Simulation summary

When GaNaSiO4 [P63] is calculated with r²SCAN, the hole polaron level above the VBM is 2.40 eV, the E_ST(h⁺) is 0.97 eV and the energy level above the VBM of a hole self-trapped on O is 2.40 eV.